First-principles data

Calculations on SmMn6Sn6 (P6/mmm) with r2SCAN yield an energy of formation of -0.20 eV/atom.